Simulation summary

According to r²SCAN+rVV10, Zn₂AlSbTe₂ [Imm2, #44] has a cell volume per atom of 28.5 Å^3/atom. According to r²SCAN+U, Fe₂V₂MoO₁₁ [P3, #143] has a cell volume per atom of 18.8 Å^3/atom. According to r²SCAN+D4, RhO(OH) (rhodium oxyhydroxide) [P2₁2₁2₁, #19] has a cell volume per atom of 8.1 Å^3/atom. According to r²SCAN+rVV10, KAg₂BS₃ [P1̄, #2] has a cell volume per atom of 21.8 Å^3/atom.